First-principles data

compound	space group	system	method	remark	result
aqueous [In(NH3)5(H2O)]³⁺	-	octahedral, singlet	B3LYP-D4/C-PCM with 12 explicit outer waters	-	mean bond length from In to ammonia 2.272 Å; mean bond length from In to water 2.283 Å; number of hydrogen bonds donated to the outer waters 9; number of hydrogen bonds accepted from the outer waters 1
rock-salt TiC	Fm-3m	O on C's site	DFT-PBEsol	not checked against measurements	relaxation volume -0.6 Å³; slope of the formation energy with tensile biaxial strain in the (001) plane 16 meV/%; slope of the formation energy with tensile strain under uniaxial stress along [100] 7 meV/%
the reaction MoNF3* + H* → MoNF2* + HF* on Mo/N-terminated β-Mo2N(001)	-	-	r2SCAN+rVV10//rev-vdW-DF2	this method puts whole depositions too far uphill	reaction energy (each species adsorbed separately) 2.11 eV
gaseous dimethyl ether (Me2O)	-	C atom (bonded to 3 H and O; one of 2 alike), isolated molecule	r2SCAN on r2SCAN+rVV10 geometries	-	Bader charge of C (ground state) 0.57 e; Bader charge of C (with the core hole, counting its charge) -0.56 e
PhSH adsorbed on β-Si3N4(0001) with 6.0 NH2 and 6.0 NH per nm²	-	coverage 0.67 per nm², intact	rev-vdW-DF2//r2SCAN+rVV10	not checked against measurements	adsorption energy (negative if bound) -0.49 eV
reaction of [MoOF3(OH)(H2O)]⁻ with HF in water to give [MoOF4(H2O)]⁻ and H2O	-	-	ωB97M-V/SMD//B3LYP-D4 with no outer waters	not checked against measurements, and ωB97M-V/SMD's mean absolute error on binding constants is 8.1 log units	log10 of the equilibrium constant at 25 °C 6.8; standard Gibbs energy of reaction at 25 °C -38.8 kJ/mol
interstitial N at the coincidence interface of RuAl(110) with Ti-terminated TiN(111)	-	most stable site, one solute atom per 1.64 nm², matched at 13:21 surface cells, rotated by 11.3°, TiN strained by 1.7% and -1.2%	DFT-r2SCAN	an idealized interface, with no sites tried inside the TiN	shortest N-Al distance from the solute 1.92 Å; shortest N-Ti distance from the solute 2.00 Å; shortest N-Ru distance from the solute 2.01 Å; Bader charge of the N solute -1.76 e; Voronoi volume of the N solute 8.5 Å³
amorphous SiCN:H dielectric whose H atomic fraction is 39% (represented by Si36N22C28H54)	-	reaction Si-CH3 + H2O → Si-OH + CH4 of one molecule with one Si-CH3 bond, lowest found in a search over such bonds	r2SCAN+rVV10	barely checked against measurements; the glass is a bond-switching model; probably about 0.2 eV too low, to judge by coupled cluster on molecules	transition-state energy (relative to the free gas and the empty glass) 1.33 eV
HfI4 on amorphous SiO2 bearing 2.1 nm⁻² –OSi(CH3)3 and 2.1 nm⁻² OH	-	coverage 0.69 per nm², intact	RPBE-D3//r2SCAN+rVV10	not checked against measurements; distant slab atoms move, so it may depend on the cell's size; one small patch, and a learned potential made the glass; the surface is metastable, as it has a lower form	adsorption energy (negative if bound) -0.90 eV
beta-moly disilicide	-	nitrogen substituting for silicon (N_Si), with the pure elements as reservoirs	r2SCAN with HSE06 band edges	an unsure finite-size correction; not checked against measurements	formation energy with Fermi level in mid gap 2.52 eV; most stable charge with Fermi level in mid gap -5 e
M-phase (P21/c) HfO2 (-111) film with 5 layers of metal ions and vacuum on both sides	-	with 4 × (O replaced by 2 F) on each face per 44 Å² cell	one-shot HSE06 on r2SCAN+rVV10 orbitals and geometries	not checked against measurements	surface energy (mean of both faces, relative to the crystal and free HF and H2O at 0 K) -0.90 J/m2; energy relative to the bulk monoclinic (P21/c) phase and free HF and H2O at 0 K -245.0 meV per cation; energy change from the bare film (per O replaced by 2 F, taking up HF and giving off H2O, negative if favorable) -1.381 eV; change in ionisation energy from the bare film (from the bulk band edge, mean of both faces) 2.68 eV
first transition state in the aqueous cleavage of the Si-N bond of Si(OH)3-NHSiH3 (a cluster model of silicon nitride) by water (helped by acetic acid)	-	3 further explicit waters, etchant at 1 mol/L, associative path; at this point: Si-O forms	B3LYP-D4/C-PCM	-	Si-N distance (bond to the leaving group) 1.871 Å; magnitude of the imaginary frequency 141 cm-1; Si-O distance (forming bond) 2.329 Å; angle between the forming bond and the bond to the leaving group 176 degrees
MoP (molybdenum monophosphide)	#187	self-supporting film (orientation (10-10), thickness 1.68 nm), 12 atomic layers, unlike faces with the top one P-terminated, 300 K, current along [0001]	RPBE on rescaled r2SCAN geometries	not checked against measurements	ballistic conductance per width (Fermi level shifted by -0.2 eV) 12.1 G₀/nm; ballistic conductance per width (Fermi level shifted by -0.1 eV) 12.8 G₀/nm; ballistic conductance per width (Fermi level shifted by +0.1 eV) 11.1 G₀/nm; ballistic conductance per width (Fermi level shifted by +0.2 eV) 10.9 G₀/nm
gas-phase dissociative electron attachment e⁻ + PEt → P⁻ + C2H5	-	-	B2GP-PLYP-D3(BJ)//ωB97X-D3(BJ)	not checked against measurements	thermochemical threshold energy at 0 K 1.88 eV
Cl loss from TaNCl2* to give TaNCl* and Cl* on the N-terminated (10-11) facet of epsilon-TaN	-	-	harmonic transition-state theory on RPBE//rev-vdW-DF2	no saddle, as the path falls straight to the products	log10 of the forward rate constant in s⁻¹ (200 °C) 8.1; log10 of the forward rate constant in s⁻¹ (300 °C) 8.9; log10 of the forward rate constant in s⁻¹ (400 °C) 9.4; log10 of the backward rate constant in s⁻¹ (300 °C, per site at unit coverages) 7.7
Cl adatom on a bare W(110) slab	-	coverage 0.88 per nm²	rev-vdW-DF2	the same calculation in r2SCAN+rVV10 missed its lab check	adsorption energy (negative if bound) -4.26 eV; adsorption energy (against half a free Cl2 molecule) -2.85 eV